DFT results

| Formula | Space group | System | Theory | Result |
|---|---|---|---|---|
| Rh2Ni2Mg3In | Fmmm | -3% biaxial strain in the (100) plane | r²SCAN | density of states within about 0.2 eV of the Fermi level 0.284 states/eV per atom; energy relative to the unstrained cell 15.55 meV/atom; mean in-plane stress, positive in tension -5.471 GPa |
| Mo4RuAlN2 | P-6m2 | - | HSE06 | density of states within about 0.2 eV of the Fermi level 0.496 states/eV per atom |
| Fe-Pd compound Fe4Pd5 | I4/mmm, no. 139 | - | WC | density of states within about 0.2 eV of the Fermi level 1.032 states/eV per atom; spin polarisation near the Fermi level -62.23 %; largest spin moment on one atom 2.908 μB |
| ScMo2B4 (scandium molybdenum boride) | Immm, no. 71 | - | optB88-vdW | density of states within about 0.2 eV of the Fermi level 0.245 states/eV per atom |
| W-V compound W3V | Cmmm, no. 65 | - | PBEsol+SOC | density of states within about 0.2 eV of the Fermi level 0.474 states/eV per atom |
| Mg-La-Pt-Au compound MgLaPtAu | R3m, no. 160 | - | GGA-PBEsol | density of states within about 0.2 eV of the Fermi level 0.453 states/eV per atom; mean Fermi velocity 5.723 10⁵ m/s; shear modulus (Hill average) 33.54 GPa; Young's modulus (Hill average) 89.07 GPa; elastic constant C11 140.1 GPa; elastic constant C12 66.97 GPa |
| C15 LaMg2 | Fd-3m, no. 227 | - | r²SCAN | density of states within about 0.2 eV of the Fermi level 0.831 states/eV per atom |
| Hf2GaN | R3m | - | HISS+SOC | density of states within about 0.2 eV of the Fermi level 0.277 states/eV per atom; mean Fermi velocity 6.287 10⁵ m/s |